Simulation summary

Compound & Space group & System & Theory & Result & experiment \\
\hline
MgLu2O4 & I4/mmm & on the lattice of MgLa2O4 & r²SCAN & m_e* 0.32 m_e & - \\
zinc-blende GaN & F-43m & - & PBEsol & low-frequency dielectric constant 10.5 & static permittivity 9.4 (zincblende, 300 K) \\
MgCdCl4 & - & atomically thin sheet, +4% uniaxial strain in its plane, at right angles to a shortest lattice vector, other dimensions held & HSE06 & theoretical lowest direct band-gap energy E_dir 5.773 eV & - \\
ZnCTe2 & R3m & - & rev-vdW-DF2 & volume per atom 22.1 Å^3/atom & - \\
InGaPSb & R3m & -0.5% biaxial strain in the (0001) plane & B3LYP & theoretical band gap E_g 0.00 eV & - \\
niobium oxide arsenate & P4/nmm & - & PBE & m_e* 0.50 m_e & - \\
InGa2Al3Sb6 & Pm & - & TPSS & theoretical lowest direct band-gap energy E_dir 0.793 eV & - \\
Al3As3N8 & Pm & - & SevenNet-l3i5 (machine-learned potential) & E_form -0.31 eV atom⁻¹ & - \\